According to HSE06 on r²SCAN geometries, an O atom (bonded to 2 In and 2 Zn; 3.12 Å from the defect) at interstitial H (charge +1; as a hydroxyl; nearest metals Zn at 2.4 Å, Zn at 2.5 Å, Zn at 2.5 Å, In at 2.6 Å and Zn at 2.6 Å) in amorphous In-Zn mixed oxide with a molar In-to-Zn ratio of 1:2 (remark: such values missed their lab check; a learned potential made the glass) has a quadrupole coupling C_Q of ¹⁷O of 1.62 MHz.
At the ωB97M-V/SMD//B3LYP-D4 level, the second transition state in the aqueous cleavage of the Ge-Ge bond of Ge(OH)2F-GeH3 (a cluster model of germanium) by water (3 further explicit waters, in pure water, associative path; at this point: Ge-Ge breaks) shows a Ge-Ge Wiberg bond order (bond to the leaving group) of 0.09, an intrinsic atomic orbital charge on the central Ge of 1.83 e and an intrinsic atomic orbital charge on the leaving Ge of -0.35 e.
At the r²SCAN+rVV10 level, the etch step *Ta + *OH + HBr(g) → *Ta-Br + H2O(g) (HBr turning OH into H2O) on noncrystalline Ta2O5 surface with 4.7 OH per 100 Å² (one Ta whose initial Ta–O distances are 1.86, 1.90, 1.93, 1.97, 2.16, 2.17 Å, in a 1.27 nm² cell) (remark: one patch of a glass that a learned potential made; the surface is metastable, as it has a lower form) shows a zero-point correction to the adsorption energy before reaction of 0.03 eV and a zero-point correction to the reaction energy (from the separated reactants to the separated products) of 0.07 eV.
According to ωB97X-D3(BJ), the product complex of the gas-phase protolysis HfH3(CH3O) + H2 → HfH4 + CH3OH (singlet) has an entropy at 298 K and 1 bar relative to the separated reactants of -97.7 J/(mol K) and a total Hirshfeld charge on the first reactant's atoms of 0.00 e.
According to BEEF-vdW on rev-vdW-DF2 geometries, an ordered monolayer of the alkene C13H26O (Ge-H* + R-CH=CH2 → Ge-CH2CH2R*, R = 11-hydroxyundecyl) on Ge(100)-(2×1), with one H on each dimer atom (3.13 molecules per nm², 1 per cell) (remark: not checked against measurements) has a reaction energy per molecule (from the uncoated surface and the gas, negative if favourable) of -1.88 eV.
At the PBEsol (partly with r²SCAN force constants) + T-matrix and Boltzmann transport level, interstitial N in β-Ga2O3 [C2/m] (neutral, 1 unpaired electron, 1e20 defects/cm³, averaged over directions) (remark: the same calculation in r2SCAN missed its lab check; leaves out scattering by the defect's spin or reorientation) shows a lattice thermal conductivity at 200 K of 23.7 W/(m K), a lattice thermal conductivity at 400 K of 11.2 W/(m K) and a lattice thermal conductivity at 600 K of 7.43 W/(m K).
At the r²SCAN on HSE06 geometries level, a substitutional Ni dopant in cubic carbon [No. 227] (charge +1, spin 1/2, about C2v symmetry, nucleus: C with 4 C at 1.52 to 1.56 Å, 2.47 Å from the atom with the most spin, mean of 4 alike) (remark: in a test radical the isotropic part was over 25% off the all-electron value) shows an isotropic ¹³C hyperfine coupling a of -9.43 MHz and an axial ¹³C hyperfine coupling b (A∥ = a + 2b) of 0.75 MHz.
At the r²SCAN-D4/SMD//B3LYP-D4 level, Ge–Sn bond oxidation in GeH2(OH)-SnH3 (GeSn cluster model) by aqueous H2O2 (3 additional H2O treated explicitly, etchant at 1 mol dm⁻³, oxidation in one elementary step as an alternative to the lowest route found) (remark: this method missed its lab check) shows a Gibbs energy barrier at 25 °C (largest rise from the reactants or any minimum reached first) of 107.4 kJ/mol.
According to r2SCAN, intergranular diffusion of Si along the Σ9 (221)[1-10] symmetric tilt boundary in fcc Rh (remark: this method missed its lab check) has an activation energy including any defect formation (along [1-10]) of 0.87 eV, an activation energy including any defect formation (along [11-4]) of 2.63 eV, an activation energy in the easiest direction minus the bulk's of -1.99 eV and an activation energy in the easiest direction minus the bulk's, plus the segregation energy of -2.54 eV.
At the r²SCAN-D4//ωB97X-D3(BJ) level, the product complex of the gas-phase abstraction SiH(N(CH3)2)3 + F → Si(N(CH3)2)3 + HF (doublet) (remark: not checked against measurements) shows an enthalpy at 298 K relative to the separated reactants of -229.4 kJ/mol.
According to HISS, the O_N centre near the interface of Al2O3-capped GaN(0001) (1.1 Å into the GaN from interface 2, the N face, (000-1), of GaN against Al2O3, at a site bonded to 1 Al + 3 Ga, Fermi level at the VBM of GaN, against O2 molecules and N2 molecules) (remark: one site in one model; not checked against measurements) has a formation energy (charge +1) of -5.29 eV and a formation energy (charge -1) of 3.74 eV.
At the r²SCAN molecular dynamics level, the recoil ejection of SiF from the surface of Cl-passivated Si(100)-2×1 (one Cl on every dimer atom) after Cl-to-F exchange at an areal density of 0.8 nm⁻² (single trajectory, recoil energy 8.288 eV, whole SiF group kicked along the outward surface normal, 3 Si–Si bonds to the surface, group's Si atom 1.95 Å below the topmost atom, 1.18 nm² cell, 0 K) shows a gain in potential energy (at 9.09 fs) of 1.00 eV, a gain in potential energy (at 19.07 fs) of 2.98 eV, a gain in potential energy (at 31.17 fs) of 4.70 eV, a gain in potential energy (at 46.39 fs) of 5.28 eV, a gain in potential energy (at 64.98 fs) of 5.75 eV and a gain in potential energy (at 82.83 fs) of 6.13 eV.
At the HSE06 level, La on Zr's site next to Y on Zr's site in ZrSiO4 [I41/amd] (charge 0, spin 1, about C1 symmetry, nucleus: Y with 8 O at 2.20 to 2.62 Å, part of the defect, 6.04 Å from the atom with the most spin) (remark: the defect's images may have set the spin's place) shows a net spin on the atom (in its Voronoi cell) of -0.004 electrons, a net s spin on the atom (in its PAW sphere) of -0.002 electrons, a net d spin on the atom (in its PAW sphere) of -0.005 electrons and a net f spin on the atom (in its PAW sphere) of 0.002 electrons.
At the LAK on r²SCAN geometries level, an O atom (bonded to 2 Ga and 1 Zn; to 3 Ga and 1 Zn without the defect; 2.82 Å from the defect) at an O vacancy (charge 0; the missing O was bonded to 1 In and 2 Ga; nearest metals Ga at 1.5 Å, Ga at 1.6 Å, In at 2.3 Å, Zn at 2.9 Å and Zn at 2.9 Å) in non-crystalline In–Ga–Zn oxide with [In]:[Ga]:[Zn] = 1:2:1 (remark: such values missed their lab check; a learned potential made the glass) shows a quadrupole coupling C_Q of ¹⁷O of 3.70 MHz.
At the PBEsol level, N interstitial diffusion within the plane of the Σ5 (210)[001] symmetric tilt GB in CsCl-type RuAl (remark: not checked against measurements) shows a migration barrier (along [001]) of 0.46 eV, a migration barrier (along [1-20]) of 1.96 eV, a migration barrier in the easiest direction minus the bulk's of -1.34 eV and a migration barrier in the easiest direction minus the bulk's, plus the segregation energy of -1.50 eV.
According to PBE0-D3(BJ)/SMD//B3LYP-D4 with 12 explicit outer waters, the reaction [Pd(C2H3N3)(H2O)3]²⁺ + C2H3N3 ⇌ [Pd(C2H3N3)2(H2O)2]²⁺ + H2O in aqueous solution (ligand, in any protonation state: 1,2,4-triazole) (remark: the same calculation in ωB97M-V/SMD missed its lab check; the method's mean absolute error on like measurements is 3.3 log units) has a log10 of the binding constant at 25 °C of 9.2.